Simulation summary

An O atom (neighbours Ga at 1.87 Å (which has 4 O), In at 2.17 Å (5 O), In at 2.20 Å (5 O), Zn at 2.36 Å (4 O)) in amorphous InGaZnO4 (cooled at 3 K/ps) (defect-free, quenched sample 3) was studied in r²SCAN ΔSCF (remark: not checked against measurements; a learned potential made the glass), where its O 1s core-level binding energy shift relative to the O average in the defect-free film equals -0.15 eV.